DFT results

crystal, space group, system, method, calculated band gap [eV]
Zn2WMoN4, P-6m2, -, r2SCAN+SOC, 0.43
Hf2Zr2MoWIr2, P-4m2, -, r2SCAN-L, 0.00
FeNi5, P2/m, -, PBEsol+DMFT, 0.00
CaSr3Ni, Fmm2, -, HSE, 0.00
Mg4Pd2GaAl (11-20) surface, P-6m2, 10.9 Å film, GGA-PBEsol, 0.00
La4RuIr (100) surface, Cmmm, 18.8 Å film, r²SCAN, 0.00
NbCr2SeS5, Cm, -, HSE, 0.00
GaAlS2Se (010) surface, Cm, 11.2 Å film, HSE, 2.92
CuAu5Sn4 (110) surface, I4, 11.8 Å film, HSE, 0.00
ordered Ga0.5Al0.5N, Pna21, -, LAK, 4.05
LiO2 (001) surface, Pa-3, 7.2 Å film, HISS, 0.00
Ca2PoTe, P4/mmm, -, HSE, 2.22
Ag2Al6As3PTe4, Fmm2, -, TPSS, 0.85
TiW2, I4/mmm, "(100) surface, 11.0 Å film", r2SCAN+SOC, 0.00
InAl3P3Sb, R3m, "(11-20) surface, 4.1 Å film", r²SCAN, 2.25
Zn2Sn2PBi2Sb, P1, -, r²SCAN, 0.00